HSE06 run on francium sodium hydride (FrNaH2) (P4/nmm) finished: calculated band gap = 3.45 eV
r2SCAN-L run on Sr-Pd-Ga compound Sr2PdGa3 (P-6m2), (11-20) surface plane, 8.7 Å thick film finished: vacuum work function = 3.29 eV